First-principles data

Compound, Space group, Case, Theory, Remark, Formation energy [eV]
Pd2SrZn, C2/m, "neutral strontium vacancy (20-fold site), 36-atom supercell, referenced to the pure elements", DFT-PBEsol, -, 2.1
Cu6PdRh, P4/mmm, "neutral copper vacancy (next to 8 Cu and 4 Pd), 32-atom supercell, referenced to the pure elements", SG4, doubtful: it includes the strain energy of another functional's geometry, 1.5
Pt5In, C2/m, "neutral Pt vacancy (site 3 of 3), 36-atom cell, In-rich", MACE-MPA-0 (machine-learned potential), -, 0.2
Au3RbSi, R3, "neutral interstitial krypton atom, 35-atom supercell, referenced to the pure elements", DFT-r2SCAN, -, 3.3
AsIn4P3, P3m1, "neutral indium self-interstitial, 32-atom supercell, referenced to the pure elements", AM05, doubtful: it includes the strain energy of another functional's geometry, 2.2
O6Pt2Sr, P-31m, "neutral platinum vacancy, 27-atom supercell, referenced to the pure elements", DFT-r2SCAN, -, 7.0
Al12RhRu, Amm2, "neutral rhodium-on-ruthenium antisite defect, 56-atom supercell, referenced to the pure elements", DFT-HSE06, doubtful: it includes the strain energy of another functional's geometry, 0.0
CdHgZn5Te7, R3m, "neutral Zn vacancy (site 1 of 5), 42-atom cell, from the pure elements", r2SCAN+SOC, doubtful: it includes the strain energy of another functional's geometry, 2.3
AuNaO8S2, P2_1/c, "neutral oxygen vacancy (site 1 of 4), 48-atom supercell, referenced to the pure elements", DFT-HSE06, -, 2.4
Al3CoNi3Pt, Pm, "neutral nickel vacancy (site 1 of 3), 24-atom supercell, referenced to the pure elements", DFT-HSE06, doubtful: it includes the strain energy of another functional's geometry, 1.1
Ta2Zn3Al3, Pmmm, "neutral Al-on-Ta antisite, 32-atom cell, from the pure elements", BEEF-vdW, doubtful: it includes the strain energy of another functional's geometry, 1.3
zinc-blende lithium chloride, -, "neutral chlorine vacancy, Cl-rich case, periodic cell with 54 atoms", DFT (LDA), doubtful: it includes the strain energy of another functional's geometry, 5.0
Al7Au3Ca, R-3c, "neutral calcium vacancy, 44-atom supercell, referenced to the pure elements", r2SCAN+D3(BJ), doubtful: it includes the strain energy of another functional's geometry, 3.4
AgF5Mg2, Cmcm, "neutral fluorine vacancy (site 3 of 3), 48-atom supercell, referenced to the pure elements", r2SCAN+D4, doubtful: it includes the strain energy of another functional's geometry, 5.4
Ge7Se3SnTe5, Pm, "neutral germanium-on-selenium antisite defect (site 1 of 3), 32-atom supercell, referenced to the pure elements", DFT-r2SCAN, -, 1.8
Ca6FeN5, P63/mcm, "neutral N interstitial, 24-atom cell, from the pure elements", PET-OMat-S (machine-learned potential), -, 0.0
MgNi2AsO6, R3, "neutral Cu interstitial, 40-atom cell, from the pure elements", DFT-PBEsol, -, 2.5
rock-salt InN, Fm-3m, "neutral Co interstitial, 32-atom cell, from the pure elements", DFT-r2SCAN, -, 4.7
SnGeSi12, R3m, "neutral Si vacancy (site 8 of 12), 56-atom cell, from the pure elements", DFT-r2SCAN, doubtful, 3.3
Ca4Bi6O13, Amm2, "neutral Li interstitial, 46-atom cell, from the pure elements", DFT-PBEsol, doubtful, -0.5
CdZnS2, Pmm2, "neutral Cd vacancy (site 2 of 2), 24-atom cell, from the pure elements", MACE-MPA-0 (machine-learned potential), -, 3.2
In4Ga3AlAs8, Pm, "neutral In vacancy (site 1 of 4), 32-atom cell, from the pure elements", DFT-HSE06, doubtful: it includes the strain energy of another functional's geometry, 4.2
AlGaIn2Te4, I-42m, "neutral gallium self-interstitial, 32-atom supercell, referenced to the pure elements", DFT (LDA), doubtful: it includes the strain energy of another functional's geometry, 0.4
Ge3NiPt2Ti3, P3m1, "neutral germanium vacancy (next to 4 Pt), 36-atom supercell, referenced to the pure elements", DFT-r2SCAN, -, 4.0
Al4As3Sb, P3m1, "neutral aluminum self-interstitial, 64-atom supercell, referenced to the pure elements", DFT-PBEsol, -, 2.2
Al2Au7Cu, I4/mmm, "neutral copper-on-aluminum antisite defect, 30-atom supercell, referenced to the pure elements", MACE-MPA-0 (machine-learned potential), -, 1.1
Al3MoSc4, I4/mmm, "neutral aluminum vacancy (8-fold site), 32-atom supercell, referenced to the pure elements", DFT (LDA), doubtful: it includes the strain energy of another functional's geometry, 2.4
LaPd5Al2, I4/mmm, "neutral Al vacancy, 32-atom cell, from the pure elements", MACE-MPA-0 (machine-learned potential), -, 2.1
La6RhZn2, P-62m, "neutral zinc self-interstitial, 27-atom supercell, referenced to the pure elements", PET-OMat-S (machine-learned potential), -, -0.4
Cu4ScY5, P4/mmm, "neutral scandium-on-copper antisite defect (site 1 of 2), 40-atom supercell, referenced to the pure elements", DFT-PBEsol, -, 1.5
Ga2MgZn6, Immm, "neutral gallium self-interstitial, 27-atom supercell, referenced to the pure elements", BEEF-vdW, doubtful: it includes the strain energy of another functional's geometry, 1.3
NbW5Mo2, C2/m, "neutral Nb-on-W antisite (next to 2 Nb and 6 W), 24-atom cell, from the pure elements", DFT (LDA), doubtful: it includes the strain energy of another functional's geometry, -0.3